With r²SCAN+rVV10, we obtain for SiMe3(NMe2) adsorbed on bare tetragonal SrTiO3(001), TiO2-ended (coverage 0.83 per nm², reacted: split into SiC4H12N (on O and Ti) and CH3 (on Ti), 1 Si-C bond opened) (remark: not checked against measurements; the real surface's reconstruction is left out; other products may be lower) a reactive adsorption energy from the gas (negative if exothermic) of -1.64 eV.

With RPBE-D3//r²SCAN+rVV10, we obtain for SiH2(NEt2)2 adsorbed on bare Cu2O(111) (coverage 0.81 per nm², reacted: split into SiC8H21N2 (on Cu and O) and H (on Cu), 1 Si-H bond opened) (remark: not checked against measurements; other products may be lower) a reactive adsorption energy from the gas (negative if exothermic) of -3.13 eV.

Calculations on Zr(NEtMe)4 adsorbed on β-Si3N4(0001) with 6.0 OH and 6.0 NH per nm² (coverage 0.67 per nm², reacted: ZrC12H33N4 (with H from the surface, on O)) with rev-vdW-DF2//r²SCAN+rVV10 (remark: not checked against measurements; the surface is metastable, as it has a lower form; other products may be lower) yield a reactive adsorption energy from the gas (negative if exothermic) of -1.78 eV.

With HSE06-D3//r²SCAN+rVV10, we obtain for WCl5 on GaN(0001) with 75% of top Ga sites capped by OH and 25% by H2O (coverage 0.95 per nm², reacted: split into WOCl4 (with O from the surface, unbound) and Cl (on Ga), 1 W-Cl bond opened) (remark: not checked against measurements; the slab has an unscreened polarization field; the surface is metastable, as it has a lower form; other products may be lower) a reactive adsorption energy from the gas (negative if exothermic) of -2.50 eV.

With r²SCAN+rVV10, we obtain for atomic N adsorbed on α-cristobalite SiO2(101) with 4.9 NH2 per nm² (coverage 0.61 per nm², reacted: N2H2 (with NH2 from the surface, on Si)) (remark: not checked against measurements; the surface is metastable, as it has a lower form; other products may be lower) a reactive adsorption energy from the gas (negative if exothermic) of -2.42 eV.

Calculations on MoCl5/fluorinated w-ZnO(10-10) (11.9 F nm⁻²) (coverage 0.75 per nm², reacted: split into MoCl4 (on O and Zn) and Cl (on Zn), 1 Mo-Cl bond opened) with ωB97M-V//r²SCAN+rVV10 (remark: not checked against measurements; the surface is metastable, as it has a lower form; other products may be lower) yield a reactive adsorption energy from the gas (negative if exothermic) of -2.86 eV.

With rev-vdW-DF2//r²SCAN+rVV10, we obtain for OH adsorbed on a free monolayer of MoSe2 (coverage 0.66 per nm², reacted: split into O (on Mo) and SeH (with Se from the surface, unbound), 1 O-H bond opened) (remark: not checked against measurements; other products may be lower) a reactive adsorption energy from the gas (negative if exothermic) of -1.07 eV.

Calculations on MoOCl4 adsorbed on bare Ge(100), with buckled dimers (p(2×2)) (coverage 0.78 per nm², reacted: split into MoOCl3 (on Ge) and Cl (on Ge), 1 Mo-Cl bond opened) with r²SCAN+rVV10 (remark: this method missed its lab check; other products may be lower) yield a reactive adsorption energy from the gas (negative if exothermic) of -2.95 eV.

With ωB97M-V//r²SCAN+rVV10, we obtain for BCl3 adsorbed on fluorinated rutile GeO2(110) with 5.6 terminal and 5.6 bridging F per nm² (coverage 0.93 per nm², reacted: split into BFCl2 (with F from the surface, unbound) and Cl (on Ge), 1 B-Cl bond opened) (remark: not checked against measurements; depends on the slab's thickness; other products may be lower) a reactive adsorption energy from the gas (negative if exothermic) of -0.89 eV.

Calculations on F2 on an aminated monoclinic HfO2(001) slab with 3.8 bridging NH2 and 3.8 bridging OH per nm² (coverage 0.95 per nm², reacted: split into F (on N) and F (on Hf), 1 F-F bond opened) with ωB97M-V//r²SCAN+rVV10 (remark: not checked against measurements; the surface is metastable, as it has a lower form; other products may be lower) yield a reactive adsorption energy from the gas (negative if exothermic) of -4.64 eV.

With r²SCAN+rVV10, we obtain for SiMe3(NMe2) adsorbed on bare Ru(10-10) (coverage 1.09 per nm², reacted: split into SiC4H12N (on Ru) and CH3 (on Ru), 1 Si-C bond opened) (remark: this method missed its lab check; other products may be lower) a reactive adsorption energy from the gas (negative if exothermic) of -2.92 eV.

With HSE06-D3//r²SCAN+rVV10, we obtain for BCl3 on the fluorinated α-Al2O3 (0001) face with 5.1 on-top F and 5.1 bridging F per square nanometre (coverage 0.73 per nm², reacted: split into BCl2 (on F) and Cl (on Al), 1 B-Cl bond opened) (remark: not checked against measurements; other products may be lower) a reactive adsorption energy from the gas (negative if exothermic) of -0.90 eV.

Calculations on WF6 adsorbed on bare diamond(100), with symmetric dimers (2×1) (coverage 0.99 per nm², reacted: split into WF4 (on C) and 2 × F (on C), 2 W-F bonds opened) with r²SCAN+rVV10 (remark: this method missed its lab check; other products may be lower) yield a reactive adsorption energy from the gas (negative if exothermic) of -2.15 eV.

Calculations on XeF2 on hydroxyl-covered β-Ga2O3(010), terminal OH density 5.8 nm⁻², bridging OH density 5.8 nm⁻² (coverage 0.73 per nm², reacted: split into Xe (unbound) and 2 × F (on Ga), 2 Xe-F bonds opened) with RPBE-D3//r²SCAN+rVV10 (remark: not checked against measurements; other products may be lower) yield a reactive adsorption energy from the gas (negative if exothermic) of -1.11 eV.

Calculations on HBr adsorbed on bare GaP(110) (coverage 0.80 per nm², reacted: split into Br (on Ga) and H (on P), 1 Br-H bond opened) with ωB97M-V//r²SCAN+rVV10 (remark: the same calculation in r2SCAN+rVV10 missed its lab check; other products may be lower) yield a reactive adsorption energy from the gas (negative if exothermic) of -1.74 eV.

Calculations on SiH3(NiPr2) adsorbed on bare rutile TiO2(110) (coverage 0.87 per nm², reacted: its Si on 1 O, rearranged, and in the adsorbate 1 Si-H bond opened and 1 N-H bond formed) with rev-vdW-DF2//r²SCAN+rVV10 (remark: not checked against measurements; electrons probably enter the slab's conduction band, so it's sensitive to the cell and method; depends on the slab's thickness; other products may be lower) yield a reactive adsorption energy from the gas (negative if exothermic) of -2.09 eV.